Sr2Cr2OS2F2 (I4/mmm), at 12 GPa by r2SCAN -> volume 15 Å³/atom
tetragonal Al1 Ni1 P1 (P4/nmm) by PET-OMat-S (machine-learned potential) -> volume 13 Å³/atom